Computed values

Within r2SCAN, a substitutional Se atom in diamond cubic Si (space group Fd-3m, #227) (q = +1, spin S = 1/2) is found to have an on-site force constant of Se (softest direction) of 6.4 eV/Å², an on-site force constant of Se (intermediate direction) of 6.4 eV/Å² and an on-site force constant of Se (stiffest direction) of 7.5 eV/Å².